{"formula": "Rh(111) (clean surface)", "case": "intact adsorbed AlCl3, coverage 1.01 per nm²", "xc": "r2SCAN on r2SCAN+rVV10 geometries", "remark": "at best metastable, as a reacted form is lower", "work function with the adsorbate [eV]": 5.65}
{"formula": "1,3-dimethylimidazol-2-ylidene adsorbed on bare RuO2(110)", "case": "coverage 0.85 per nm², intact", "xc": "r2SCAN+rVV10", "remark": "the slab's magnetism is unchecked; the slab's magnetism is probably much exaggerated", "net Bader charge on the adsorbate [e]": 0.35, "work function change on adsorption [eV]": -1.65, "magnitude of the adsorbate's Hirshfeld spin moment [μB]": 0.04}